First-principles data

double perovskite Ba2MgMoO6 by DFT (PBE) → formation enthalpy -2.6 eV per atom
Cs3Mo2Br9 (R3m, #160) by r²SCAN+rVV10 → crystal density 4.76 g cm⁻³, energy above the lowest-energy combination of other phases 8 meV/atom, cohesive energy (E_coh) 3.37 eV per atom
MgMnP2O7 (C2, #5) by r2SCAN meta-GGA → magnetization M 0.0 μB per atom
Cu3AsSe4 (I-42m) by r²SCAN+rVV10 → magnetization M 0.0 μB per atom
CaEuO2 (P4/mmm, #123) by r2SCAN meta-GGA → volume 15 Å^3/atom
Na3BiZnS4 (R3m) by r²SCAN+rVV10 → magnetization M 0.0 μB per atom
CuNi(TeO3)2 (P21/m) by a study of an altermagnet's splitting in HSE06 (with r²SCAN's k-mesh correction) (remark: from a coarse k-mesh) → average altermagnetic spin splitting (HSE06) 0.073 eV
OsSn2 (Fm-3m, #225) by DFT (PBE) → formation enthalpy 0.2 eV per atom
OsSbS (P21/c, #14) by G0W0@r²SCAN (with r²SCAN's spin-orbit coupling added) → calculated G0W0+SOC direct band gap 1.59 eV, calculated energy of the minimum direct gap above Eg in G₀W₀ with SO coupling 0.09 eV
ScHfTi2N5 (Cm, #8) by r2SCAN meta-GGA → formation enthalpy -1.8 eV per atom
VMo3Ni2B4 (Pmm2, #25) by r2SCAN meta-GGA → formation enthalpy -0.6 eV per atom
MnNi2Cu (P4/mmm, #123) by r2SCAN meta-GGA → FM stabilisation energy with both spin configurations on a common structure 51.4 meV per magnetic atom, change in E_AFM − EFM per 1% volume expansion -0.58 meV per magnetic atom, excess volume ΔV/V of the FM configuration over the antiparallel configuration -0.35 %, ferromagnetic moment size normalised to that in the antiparallel configuration 1.20
KMn4O8 (C2/m, #12) by r²SCAN+U+rVV10 (remark: the magnetic order is undecided) → maximum magnetic moment on an individual atom 3.31 μB, magnetization 0.31 T, energetic preference for ferromagnetism over the lowest-lying alternative ordering -8 meV per magnetic atom
PtSi2As2 (Cc, #9) by r²SCAN+rVV10 → volume 18 Å^3/atom
Tl2ThF6 (P-62m, #189) by r2SCAN meta-GGA → formation enthalpy -3.4 eV per atom
FeTlAs (P-1, #2) by r2SCAN meta-GGA → maximum magnetic moment on an individual atom 2.91 μB, magnetization 0.00 T, energetic preference for ferromagnetism over the lowest-lying alternative ordering -195 meV per magnetic atom
La4O4Te3 (Amm2, #38) by HSE06 hybrid DFT → calculated band gap 1.3 eV
Y2RhIn8 (P4/mmm, #123) by r2SCAN meta-GGA → magnetization M 0.0 μB per atom
La3Os2O10 (C2/m) by r2SCAN meta-GGA → maximum magnetic moment on an individual atom 0.53 μB, magnetization 0.00 T, absolute spin polarisation at the Fermi level 0.0 %, energetic preference for ferromagnetism over the lowest-lying alternative ordering -10 meV per magnetic atom
Mn2Fe3Co (P4/nmm, #129) by r2SCAN meta-GGA → volume 12 Å^3/atom
Mn2FeCl6 (P21212, #18) by r²SCAN+U+rVV10 → formation enthalpy -1.5 eV per atom
Na2TaNbO6 (R3) by HSE06 hybrid DFT → calculated band gap 4.3 eV
HgVCl3 (Cmcm, #63), double counting: following, kelvin: 600 by PBEsol+DMFT at 600 K, paramagnetic → DMFT band gap in the paramagnetic phase 0.0 eV, largest screened local moment along one axis from paramagnetic DMFT 2.9 μB, maximum DMFT instantaneous local moment √⟨m_z²⟩ 3.07 μB
BaTb2O4 (Pnma, #62) by r²SCAN+rVV10 → formation enthalpy -3.7 eV per atom